DFT results

monoclinic SrPb<sub>2</sub>Te<sub>2</sub>Se (#5); mBEEF (remark: doubtful: it includes the strain energy of another functional's geometry); mixing energy relative to SrPb<sub>2</sub>Te<sub>3</sub> and SrPb<sub>2</sub>Se<sub>3</sub> in the Immm structure 13.06 meV atom⁻¹